formula  space group  case  theory  surface energy γ [J m-2]
NiSi  Pmmn, #59  (010) surface, top layer NiSi, then NiSi  r2SCAN  1.75
Cu$_4$KS$_3$  P4/mmm, #123  (001) surface, top layer a half layer of K, then S  r2SCAN  0.37
Ir$_5$Co$_4$  Immm, #71  (010) surface, top layer Ir (out of Co$_2$Ir), then 2 Co (out of Co$_2$Ir), 3 Ir, Co$_2$Ir, Co$_2$Ir and 3 Ir  r2SCAN  2.52
Rb2WBr6  C2/m  (20-1) surface, ending in RbBr3 over W  r2SCAN+U+rVV10  0.16
sodalite-type Mg$_4$P$_6$N$_{12}$S  -  (100) surface, top layer a half layer of P, then 2 Mg  r2SCAN  2.07
minrecordite (CaZnC$_2$O$_6$)  -  (01$\bar{1}$2) surface, top layer a half layer of O, then C, O, a half layer of O and CaZn  r2SCAN  0.69
ScCo2  Fd-3m  (110) surface, ending in half a plane of Co over ScCo  r2SCAN  2.16
AuLa$_2$P$_2$O  C2/m, #12  (010) surface, top layer AuLa2P2O, then AuLa2P2O  r2SCAN  1.09
farringtonite-type Co$_3$P$_2$O$_8$  P2$_1$/c, #14  (001) surface, top layer a half layer of Co, then O  r2SCAN+U  0.76
CuYS$_2$  P2$_1$2$_1$2$_1$, #19  (011) surface, top layer Cu, then S  r2SCAN  0.57
Mg$_3$PtO$_8$B$_2$  C2/m, #12  (100) surface, top layer O, then Mg, O and B  r2SCAN  0.67
CePt  Cmcm  (001) surface, ending in CePt over CePt  r2SCAN  1.18
Hf6C5N  C2/m  (131) surface, ending in Hf6C5N over Hf6C5N  r2SCAN  1.80
CuRh$_3$Mg$_4$  I4/mmm, #139  (100) surface, top layer CuRh3Mg4, then CuRh3Mg4  r2SCAN  1.56
HgCu$_2$SiSeS$_3$  Cm, #8  (010) surface, top layer Cu, then S  r2SCAN  0.49
AgCd2InS4  Cm  (010) surface, ending in AgCd2InS4 over AgCd2InS4  r2SCAN+rVV10  0.53
RuCoSrO$_6$  P312, #149  (11$\bar{2}$0) surface, top layer 2 O, then O  r2SCAN+U  0.70
ZnGd$_2$O$_4$  C2/m, #12  (311) surface, top layer Gd$_2$ZnO, then 3 O  r2SCAN  0.93
FeAl6  Cmcm  (111) surface, ending in Al over Al and Al  r2SCAN  1.18
Pd$_3$Ca$_2$Ge  R$\bar{3}$m, #166  (0001) surface, top layer a half layer of Ge, then Ca  r2SCAN  1.01
TaS2  R-3m  (0001) surface, ending in S over Ta, S and S  r2SCAN+rVV10  0.19
orthorhombic Sr$_2$Si  -  (100) surface, top layer Sr, then Sr and 2 Si  r2SCAN  0.63
Fe$_4$Tm$_3$Ge$_4$  Immm, #71  (011) surface, top layer Tm, then Fe  r2SCAN  1.36
alpha-PbO2-type GeO$_2$  -  (001) surface, top layer O, then Ge  r2SCAN  1.53